Calculated properties

Calculations on LiCoAsO₄ (Pc) with PBE yield a ρ of 3.64 g/cm³ and a cohesive energy per atom of 4.48 eV atom⁻¹.